Co(CO) on Al/Co-terminated CoAl(110) with 13.2 preadsorbed Al atoms/nm², in-plane cell area 0.91 nm²
functional: optB88-vdW//rev-vdW-DF2
remark: the same calculation in rev-vdW-DF2 missed its lab check on clean surfaces
formation energy (against Co(s), CH4(g), H2O(g) and H2(g)): -0.37 eV
change in adsorption energy from the clean surface (positive if weaker): -2.21 eV

W(CH3)(CH) on W(110)
functional: rev-vdW-DF2
remark: this method missed its lab check
formation energy (against W(s), CH4(g) and H2(g)): 1.15 eV

SiH3SiHSiH3 adsorbed on Si-terminated IrSi(011) (axes b < a < c) precovered with 7.6 Si per nm², 1.57 nm² cell
functional: RPBE//rev-vdW-DF2
remark: the same calculation in rev-vdW-DF2 missed its lab check on clean surfaces
formation energy (against SiH4(g) and H2(g)): -0.02 eV

CHCCCO on Ir(100)
functional: RPBE//rev-vdW-DF2
remark: the same calculation in rev-vdW-DF2 missed its lab check
formation energy (against CH4(g), H2O(g) and H2(g)): 6.32 eV

oxygen vacancy (V_O) close to the interface between amorphous La2O3 and amorphous SiO2, 4.0 Å into the amorphous La2O3 from interface 2, site bonded to 4 La, EF at the VBM of amorphous La2O3, vs. O2 molecules
functional: HISS
remark: one site in one model; not checked against measurements
formation energy (charge 0): 6.76 eV
formation energy (charge -1): 11.61 eV

SiH2CH3* on Si-terminated C54-TiSi2(111) precovered by I* at 5.9 nm⁻², in-plane cell area 1.36 nm²
functional: r2SCAN+rVV10//rev-vdW-DF2
remark: the same calculation in rev-vdW-DF2 missed its lab check on clean surfaces; the surface itself rearranges; the layer has a lower arrangement that the search missed
formation energy (against CH4(g), SiH4(g) and H2(g)): 0.05 eV
change in adsorption energy from the clean surface (positive if weaker): 0.35 eV

interstitial H near the interface of GeO2 on Ge(111), 2.2 Å into the amorphous GeO2 from interface 1, bonded to 1 O at charge +1, bonded to 1 O at charge -1, Fermi level at the VBM of Ge, against H2 molecules
functional: DFT-r2SCAN
remark: one site in one model; not checked against measurements
formation energy (charge +1): 0.00 eV

Ga_Hf defect near the interface between amorphous HfO2 and the amorphous In3GaZn2O8 beneath it, 1.4 Å into the amorphous HfO2 from interface 1, at a site bonded to 6 O, Fermi level at the VBM of amorphous In3GaZn2O8, against α-Ga and hcp Hf
functional: DFT-r2SCAN
remark: one site in one model; not checked against measurements
formation energy (charge -1): 6.90 eV

Pt(cyclo[CH2CH2CHCHCH2CHCHCH]) adsorbed on Pt(111)
functional: optB88-vdW//rev-vdW-DF2
remark: the same calculation in rev-vdW-DF2 missed its lab check
formation energy (against Pt(s), CH4(g) and H2(g)): 6.71 eV

H* on Ni-terminated delta-Ni2Si(100), axes b < a < c, pre-covered by 5.7 SiCl*/nm², in-plane cell area 1.05 nm²
functional: rev-vdW-DF2
remark: this method missed its lab check on clean surfaces
formation energy (against H2(g)): -0.25 eV
change in adsorption energy from the clean surface (positive if weaker): 0.02 eV

CH3CH2CH2CH/Ni2Al3(10-11) (Al-terminated)
functional: optB88-vdW//rev-vdW-DF2
remark: the same calculation in rev-vdW-DF2 missed its lab check
formation energy (against CH4(g) and H2(g)): 1.93 eV

interstitial O atom in the vicinity of the a-HfO2/a-Al2O3 interface, 0.1 Å into the amorphous Al2O3 from interface 2, bonded to 1 Al + 2 Hf + 1 O at charge 0, bonded to 1 Al + 2 Hf at charge -2, Fermi level at the VBM of amorphous HfO2, against O2 molecules
functional: DFT-HSE06
remark: one site in one model; not checked against measurements
formation energy (charge -2): 4.29 eV

NH2 on Ru(0001) with 3.1 Me-amd nm⁻² preadsorbed, 1.59 nm² cell, Me-amd: N,N'-dimethylacetamidinate
functional: optB88-vdW//rev-vdW-DF2
remark: the same calculation in rev-vdW-DF2 missed its lab check on clean surfaces
formation energy (against NH3(g) and H2(g)): -0.47 eV

interstitial O near the interface of amorphous ZrO2 on amorphous Al2O3, 0.2 Å into the amorphous Al2O3 from interface 2, bonded to 1 Al + 1 O + 2 Zr at charge 0, bonded to 2 Al + 1 Zr at charge -2, Fermi level at the VBM of amorphous ZrO2, against O2 molecules
functional: DFT-r2SCAN
remark: one site in one model; not checked against measurements
formation energy (charge 0): 0.61 eV
formation energy (charge -1): 2.05 eV

PH2 adsorbed on Al-terminated NiAl(100)
functional: RPBE//rev-vdW-DF2
remark: the same calculation in rev-vdW-DF2 missed its lab check
formation energy (against PH3(g) and H2(g)): -1.19 eV

Al(CH3)2 on Al/Rh-terminated RhAl(110) with 15.8 preadsorbed Al atoms/nm², in-plane cell area 1.01 nm²
functional: r2SCAN+rVV10//rev-vdW-DF2
remark: the same calculation in rev-vdW-DF2 missed its lab check on clean surfaces
formation energy (against Al(s), CH4(g) and H2(g)): 0.70 eV
change in adsorption energy from the clean surface (positive if weaker): 0.92 eV

As_Si near the SiO2/Si3N4 interface, 1.1 Å into the amorphous SiO2 from interface 2, at a site bonded to 1 N + 3 O, Fermi level at the VBM of amorphous Si3N4, against grey As and Si
functional: DFT-r2SCAN
remark: one site in one model; not checked against measurements
formation energy (charge +1): 5.33 eV
formation energy (charge 0): 5.44 eV
formation energy (charge -1): 5.96 eV

oxygen vacancy near the interface between amorphous Al2O3 and SnO(001), 2.6 Å from interface 2 on the amorphous Al2O3 side, site bound to 3 Al, Fermi energy at the SnO valence band edge, chemical potential from molecular O2
functional: HSE06+D3(BJ)
remark: one site in one model; not checked against measurements
formation energy (charge +1): 6.38 eV
formation energy (charge 0): 6.13 eV

an O vacancy in amorphous In-Ga-Zn oxide (In:Ga:Zn = 2:1:1), mean over 3 sites with 2 In + 1 Ga around the O site, Fermi level at the conduction band minimum, against ½O2
functional: DFT-HSE06
remark: a learned potential made the glass; not checked against measurements
formation energy (charge +2): 3.41 eV

an Al vacancy near the interface of pseudomorphic Al0.5Ga0.5N on GaN(0001), 1.0 Å into the Al0.5Ga0.5N from interface 2, the N face, (000-1), of GaN against Al0.5Ga0.5N, at a site bonded to 4 N, Fermi level at the VBM of GaN, against fcc Al
functional: DFT-r2SCAN
remark: one site in one model; the defect moves or rebonds away from this site; not checked against measurements
formation energy (charge +2): 9.72 eV

atomic H on Si-terminated NiSi2(111) with 10.4 Si per nm² preadsorbed, in-plane cell area 1.15 nm²
functional: r2SCAN+rVV10//rev-vdW-DF2
remark: the same calculation in rev-vdW-DF2 missed its lab check on clean surfaces
formation energy (against H2(g)): -0.69 eV
change in adsorption energy from the clean surface (positive if weaker): -0.27 eV

Ti(CH3CH(CH2)O)(CH3CH(CH3)O) adsorbed on Si/Ti-terminated Ti5Si3(0001)
functional: rev-vdW-DF2
remark: this method missed its lab check; the program warned about an electronic state
formation energy (against Ti(s), CH4(g), H2O(g) and H2(g)): -0.67 eV

COOH adsorbed on Rh(111) precovered with 1.9 (MeCp) per nm², 1.57 nm² cell
functional: optB88-vdW//rev-vdW-DF2
remark: the same calculation in rev-vdW-DF2 missed its lab check on clean surfaces
formation energy (against H2O(g), CH4(g) and H2(g)): 0.94 eV

C2H5 adsorbed on Mo(110) precovered with 2.3 (Cp) per nm², 1.75 nm² cell
functional: rev-vdW-DF2
remark: this method missed its lab check on clean surfaces
formation energy (against CH4(g) and H2(g)): 0.52 eV

V_Si near the SiO2/4H-SiC(1-100) interface, 3.7 Å into the 4H-SiC from interface 1, at a site bonded to 4 C, Fermi level at the VBM of 4H-SiC, against Si
functional: DFT-HSE06
remark: one site in one model; not checked against measurements
formation energy (charge -1): 9.46 eV
formation energy (charge -2): 11.74 eV
formation energy (charge -3): 14.60 eV
formation energy (charge -4): 17.90 eV

AlH(CH3) adsorbate on the IrAl(110) slab with mixed Al–Ir termination and a pre-existing adlayer of 7.8 CH3 units per nm², in-plane cell area 1.02 nm²
functional: rev-vdW-DF2
remark: this method missed its lab check on clean surfaces; the surface itself rearranges; the layer rearranges into a higher form than its reference, and a lower one may exist
formation energy (against Al(s) and CH4(g)): 0.11 eV

Al(CH3CH(CH2)CH3)2 adsorbed on Al-terminated D023-ZrAl3(110)
functional: rev-vdW-DF2
remark: this method missed its lab check; some starts fell apart, so it may be short-lived
formation energy (against Al(s), CH4(g) and H2(g)): 4.06 eV

O vacancy near the interface of orthorhombic Hf0.5Zr0.5O2(100) on amorphous Al2O3, 5.1 Å into the amorphous Al2O3 from interface 1, at a site bonded to 3 Al, Fermi level at the VBM of orthorhombic Hf0.5Zr0.5O2, against O2 molecules
functional: HISS
remark: one site in one model; not checked against measurements
formation energy (charge +1): 1.91 eV
formation energy (charge 0): 7.14 eV

interstitial H near the interface of Hf0.5Zr0.5O2/SiO2 on Si(001), 0.7 Å into the amorphous SiO2 from interface 2, the first interface of SiO2 with Hf0.5Zr0.5O2, bonded to 1 O at charge +1, bonded to 1 Hf at charge -1, Fermi level at the VBM of Si, against H2 molecules
functional: HISS
remark: one site in one model; not checked against measurements
formation energy (charge +1): -0.65 eV

SiHI2 on Si-precovered (8.9 nm⁻²), Si-terminated Mo3Si(110), in-plane cell area 1.35 nm²
functional: optB88-vdW//rev-vdW-DF2
remark: the same calculation in rev-vdW-DF2 missed its lab check on clean surfaces; an adsorbed state may be short-lived
formation energy (against HI(g), SiH4(g) and H2(g)): -2.47 eV
change in adsorption energy from the clean surface (positive if weaker): 0.86 eV

oxygen interstitial (O_i) in amorphous In-Ga oxide with In:Ga = 3:1, site hosting a peroxo group at defect charge 0, one O neighboring Ga at 2.07 Å and In at 2.25 and 2.61 Å, its partner In at 2.05 and 2.19 Å, Fermi level at the bottom of the conduction band, with respect to 1/2 O2
functional: DD-PBE0
remark: a learned potential made the glass; not checked against measurements, and a related check on crystals missed; one site in one model; includes a lasting rearrangement of the glass
formation energy (charge -2): -0.77 eV

N dopant at the O site of amorphous In-Ga-O with cation ratio In:Ga = 1:5, mean over 5 sites with 4 Ga around the defect's anion, Fermi level at the conduction band minimum, against ½N2 and ½O2
functional: DFT-HSE06
remark: a learned potential made the glass; not checked against measurements, and a related check on crystals missed
formation energy (charge -1): 3.30 eV